First-principles data

1. MgBaS2 (Pmmn), p-type transport: HSE06 + spin-orbit coupling Seebeck coefficient S at T = 900 K and doping concentration 1e+18 cm⁻³ 781 μV K⁻¹, Seebeck coefficient S at T = 900 K and doping concentration 1e+19 cm⁻³ 583 μV K⁻¹, Seebeck coefficient S at T = 900 K and doping concentration 1e+20 cm⁻³ 389 μV K⁻¹, Seebeck coefficient S at T = 900 K and doping concentration 1e+21 cm⁻³ 214 μV K⁻¹